Computed values

buckled-dimer Si0.5Ge0.5(100)p(2×2) surface without adsorbates, F atom (in F5W; bonded to W; F-W 1.85 Å; one of 3 alike) of reacted WF6 (split into F5W (on Ge and Si) and F (on Si)), coverage 0.82 × 10¹⁴ cm⁻² by r2SCAN ΔSCF on r2SCAN+rVV10 geometries (remark: its lab check passed, but had no case like this; one random arrangement of the alloy; other products may be lower; less sure, as electrons probably drifted into a level that the hole pulls down) -> F 1s binding energy (referenced to the vacuum level of the adsorbate-free surface, calibrated to one measured line) 690.02 eV